First-principles data

r2SCAN molecular dynamics gives the recoil ejection of F from the surface of F-modified Al(110) (8.9 F nm⁻² added to the bare surface) (outermost F atom with 1 F-Al bond to the surface, 8.492 eV recoil along the outward surface normal, 0.90 nm² cell, 0 K, single trajectory) a peak restoring force on F of 4.55 eV/Å, an upward displacement of the F atom at maximum force of 0.62 Å, an emission angle with respect to the normal at the moment the fluorine escapes the surface of 24 deg, an in-plane kinetic energy of F on leaving the surface of 0.20 eV, an instantaneous kinetic energy of the substrate atoms as the F breaks clear of 0.63 eV and a max. displacement in the slab as the F gets clear of 0.48 Å.
r2SCAN molecular dynamics predicts that the recoil ejection of F from the surface of fluorinated rutile SnO2(110), with 4.7 terminal F and 4.7 bridging F per nm² (outermost F atom with 1 F-Sn bond to the surface, 4.687 eV recoil along the outward surface normal, 1.29 nm² cell, 0 K, single trajectory) has a peak restoring force on F of 3.72 eV/Å, an upward displacement of the F atom at maximum force of 0.53 Å, an emission angle with respect to the normal at the moment the fluorine escapes the surface of 0 deg, an in-plane kinetic energy of F on leaving the surface of 0.00 eV, an instantaneous kinetic energy of the substrate atoms as the F breaks clear of 0.14 eV and a max. displacement in the slab as the F gets clear of 0.28 Å.